Within HSE06, Sc on Hf's site in HfSiO4 in I41/amd (charge 0, spin 1/2, about C1 symmetry, nucleus: Sc with 8 O at 2.08 to 2.71 Å, part of the defect, 2.71 Å from the atom with the most spin) (remark: transition-metal guests' couplings missed their lab check; a lower, rearranged state exists) is found to have a principal ⁴⁵Sc hyperfine value (smallest in size) of -6.88 MHz, a principal ⁴⁵Sc hyperfine value (middle in size) of -9.82 MHz, a principal ⁴⁵Sc hyperfine value (largest in size) of -10.2 MHz and a core-polarization part of the isotropic ⁴⁵Sc hyperfine coupling of 0.29 MHz.